Computed values

crystal, space group, case, theory, remark, result
CsNbOBr4, C2, -, r2SCAN+rVV10, -, d_NN(Nb–O) 1.75 Å; d_NN(Nb–Br) 2.54 Å; d_NN(Cs–Br) 3.53 Å
diamond (carbon), -, Sn–Al defect pair (Sn_C–Al_C), hybrid DFT (HSE06), -, magnetic moment (q = +1) 0 μB; magnetic moment (q = 0) 1 μB; magnetic moment (q = -1) 0 μB
Al0.733Ru0.267As, F-43m, random alloy, DFT (r2SCAN), -, mean separation between nearest-neighbor aluminum and arsenic atoms 2.46 Å; mean separation between nearest-neighbor ruthenium and arsenic atoms 2.38 Å
Ba3O9Te2, P63/mmc, H interstitial defect (H_i), hybrid DFT (HSE06), -, ε(+/−) − E_v 3.21 eV; E_c − ε(+/−) 1.29 eV
Ba2AlNbO6, Fm-3m, "Si on Al's site, in the growth that favours it most", r2SCAN with HSE06 band edges, further charges may be stable, defect formation energy at mid-gap 1.24 eV
Ca3In4Ni4, I-43m, -, DFT (r2SCAN), -, d_NN(Ni–In) 2.48 Å; d_NN(Ca–In) 3.19 Å
CuIn4Pt(100), P4/mmm, "CuIn2-terminated, with PtIn2 beneath", DFT (r2SCAN), -, work function φ 4.29 eV
CrB, Cmcm, "(010) surface, ending in Cr over B", DFT (r2SCAN), -, outward displacement of the outermost Cr atoms relative to the slab centre 0.03 Å